* amorphous Si3N4 with 4.3 NH2 and 4.3 NH per 100 Å² of surface, reaction [C2H2N3]* + MoO2Cl2 → Cl* + [C2H2N3]MoO2Cl at a full inhibitor layer of 1,2,4-triazole (bound by triazole + NH2* → C2H2N3* + NH3; 3.4 per nm²), supercell area of 1.16 nm²: r2SCAN+rVV10 (remark: an unconfirmed saddle; one patch of a glass that a learned potential made; the slab has a lower form) reacting Mo-N distance at the transition state 3.20 Å, reacting Cl-Si distance at the transition state 2.15 Å, reacting Mo-Cl distance at the transition state 2.67 Å, reacting N-Si distance at the transition state 3.01 Å